Q: What does rev-vdW-DF2 give for the CH2CH(O)CHC adsorbate on Ir(111)?
A: The shortest bond from adsorbate C to surface Ir is 2.00 Å, the shortest bond from adsorbate O to surface Ir is 1.97 Å, the longest C-C bond length within the adsorbate is 1.55 Å, the longest C-H bond length within the adsorbate is 1.11 Å and the C-O bond length within the adsorbate is 1.40 Å.